Computed values

| Compound | Case | Method | Remark | Result |
|---|---|---|---|---|
| isolated neutral Ni–Ga diatomic system | lowest-energy spin-unrestricted solution found | scalar-relativistic r²SCAN | - | number of excess majority-spin electrons at a distance of 1.3 Å 1; number of excess majority-spin electrons at a distance of 1.4 Å 1; number of excess majority-spin electrons at a distance of 1.5 Å 1; number of excess majority-spin electrons at a distance of 1.6 Å 1; number of excess majority-spin electrons at a distance of 1.8 Å 1; number of excess majority-spin electrons at a distance of 2 Å 1 |
| an isolated pair of neutral Zr and Au atoms | lowest electronic state found, spin-unrestricted | scalar-relativistic MP2 | unlike r2SCAN's | number of excess majority-spin electrons at a distance of 1 Å 1 |
| isolated neutral Sb–Ba diatomic system | lowest-energy spin-unrestricted solution found | scalar-relativistic r²SCAN | - | number of excess majority-spin electrons at a distance of 2.6 Å 1 |
| isolated neutral N–Cr diatomic system | lowest-energy spin-unrestricted solution found | scalar-relativistic r²SCAN | - | number of excess majority-spin electrons at a distance of 1.4 Å 3 |
| isolated neutral V–Rh diatomic system | lowest-energy spin-unrestricted solution found | scalar-relativistic r²SCAN | - | number of excess majority-spin electrons at a distance of 0.6 Å 4; number of excess majority-spin electrons at a distance of 0.7 Å 2; number of excess majority-spin electrons at a distance of 0.8 Å 2; number of excess majority-spin electrons at a distance of 0.9 Å 2; number of excess majority-spin electrons at a distance of 1 Å 2; number of excess majority-spin electrons at a distance of 1.1 Å 2 |
| isolated neutral Xe–La diatomic system | lowest-energy spin-unrestricted solution found | scalar-relativistic ωB97M-V | unlike r2SCAN's | number of excess majority-spin electrons at a distance of 0.9 Å 1; number of excess majority-spin electrons at a distance of 1.4 Å 1; number of excess majority-spin electrons at a distance of 1.5 Å 3; number of excess majority-spin electrons at a distance of 3 Å 1; number of excess majority-spin electrons at a distance of 3.25 Å 1; number of excess majority-spin electrons at a distance of 3.5 Å 1 |
| isolated neutral N–As diatomic system | lowest-energy spin-unrestricted solution found | scalar-relativistic r²SCAN | - | number of excess majority-spin electrons at a distance of 1 Å 0.00; number of excess majority-spin electrons at a distance of 1.1 Å 0.00; number of excess majority-spin electrons at a distance of 1.2 Å 0.00; number of excess majority-spin electrons at a distance of 1.3 Å 0.00; number of excess majority-spin electrons at a distance of 1.4 Å 0.00; number of excess majority-spin electrons at a distance of 1.5 Å 0.00 |
| an isolated pair of neutral Y atoms | lowest electronic state found, spin-unrestricted | scalar-relativistic PBE0 | unlike r2SCAN's | number of excess majority-spin electrons at a distance of 1.8 Å 0.00; number of excess majority-spin electrons at a distance of 2.4 Å 0.00 |